Calculated properties

Calculations on a (11$\bar{2}$0) slab of rhombohedral InGa$_4$PAs$_4$ (space group R3m, No. 160) (8.1 Å film) with r²SCAN yield a surface energy γ of 0.64 J m⁻².